Calculated properties

compound; space group; method; HSE06-calculated refractive-index anisotropy Δn; refractive index from the HSE06 hybrid functional
CCaCsF4LuN2; #62; HSE06, on the structure from r²SCAN, of the electrons alone, at long wavelengths; 0.191; 1.518
ordered Cd0.5Zn0.5S2C2N2; #5; HSE06, on the structure from r²SCAN, of the electrons alone, at long wavelengths; 0.199; 1.501
BiC2LiO6; #11; HSE06, on the structure from r²SCAN, of the electrons alone, at long wavelengths; 0.278; 1.859
CdO6SnTe; #149; HSE06, on the structure from r²SCAN, of the electrons alone, at long wavelengths; 0.146; 1.910
K2Zn(CO3)2; R-3m; HSE06, on the structure from r²SCAN, of the electrons alone, at long wavelengths; 0.178; 1.616
F6Mg; #139; HSE06, on the structure from r²SCAN, of the electrons alone, at long wavelengths; 0.122; 1.315
IPSr2; #166; HSE06, on the structure from r²SCAN+rVV10, of the electrons alone, at long wavelengths; 0.066; 2.245